Computed values

Calculations on a Sb_{Ge}-Vac_{Ge} pair in diamond-cubic germanium (at the measured lattice, charge 0, spin 1/2, about Cs symmetry, nucleus: Ge with 4 Ge at 2.45 to 2.49 Å, 5.98 Å from the atom with the most spin, mean of 2 alike) with HSE06 (remark: the isotropic part lacks core polarization) yield a ⁷³Ge A-tensor principal component with the smallest absolute value of -12.3 MHz, a germanium-73 hyperfine tensor eigenvalue with the middle absolute value of -12.5 MHz and a ⁷³Ge principal hyperfine coupling constant (largest in magnitude) of -15.4 MHz.